formula  space group  system  observed  theory  remark  result
Mn  P63/mmc  (0001) facet, 4.0 Å film  Mn (I-43m): work function 3.83 eV (recommended value)  vdW-DF3-opt1  -  E_vac − E_F 5.16 eV
LaCuGa3  I4mm  -  -  MACE-MPA-0 (machine-learned potential)  -  formation energy from the elements -0.57 eV/atom
Hf2TiIrO8  -  (010) slab, about 10 Å thick ({110} on the underlying tetragonal axes), with S for the outermost O  -  GGA-PBEsol  -  net magnetic moment μ 0.08 μB/atom
ThSi2-type YSi2  I41/amd  (110) facet, 8.3 Å film  bulk YSi2 (phase not stated): band gap 0 eV (metallic, no gap)  rev-vdW-DF2  -  theoretical bandgap energy 0.00 eV
CdZn3Se2Te2  Amm2  substitutional Bi impurity at the Te site (Bi_Te) (next to 2 Cd and 2 Zn), 1 in 8  -  HSEsol  -  theoretical widest band gap in the vicinity of the Fermi level 0.357 eV; theoretical highest occupied to lowest unoccupied eigenvalue gap 0.357 eV; total spin magnetic moment of the cell 1 μ_B; maximum local spin moment 0.231 μ_B
RuPt2Au  R-3m  -  -  GGA-PBEsol  -  density of states within about 0.2 eV of the Fermi energy 1.027 states/eV per atom; mean Fermi velocity ⟨v_F⟩ 4.262 10⁵ m/s; Voigt–Reuss–Hill shear modulus 80.32 GPa; isotropic Young's modulus in the Voigt–Reuss–Hill (VRH) scheme 218.5 GPa; elastic tensor component C11 417.6 GPa; elastic tensor component C12 206.2 GPa
Fr2RbScF6  Fm-3m  substitutional Zr impurity at the Sc site (Zr_Sc), 1 in 4  -  GGA-PBEsol  doubtful  total spin magnetic moment of the cell 0.479 μ_B; maximum local spin moment 0.359 μ_B
BeHg3Te4  I-42m  (100) facet, 15.7 Å film  -  HSE  doubtful: the cells may differ in a second way, such as a distortion that only some of them made, so their differences needn't come from the stated change  theoretical bandgap energy 1.49 eV
Ti3Mn2  P4/mmm  substitutional Cd impurity at the Mn site (Cd_Mn) (site 1 of 2), 1 in 16  -  BEEF-vdW  doubtful: it includes the strain energy of another functional's geometry  substitution energy E_sub 1.34 eV
Hf3ZrSb2As2  P3m1  neutral As-site vacancy (V_As) (next to 3 Hf and 3 Zr), 32-atom cell  -  r²SCAN  -  density of states within about 0.4 eV of the Fermi energy 0.462 states/eV per atom
K2H6SnO6  R-3  neutral Sn-site vacancy (V_Sn), 60-atom cell, from the pure elements  -  LDA  doubtful: it includes the strain energy of another functional's geometry  formation energy E_f 8.31 eV
Ba2ThCu2Se5  C2/m  (010) facet, 4.2 Å film  -  r2SCAN+D3(BJ)-ATM  -  ionisation energy 4.54 eV